ordered Hf0.5Zr0.5O2 (#4), interstitial hydrogen, atomically ordered alloy | r²SCAN (remark: this charge state isn't settled) | nearest-neighbor H-Zr distance (charge state -3) 1.91 Å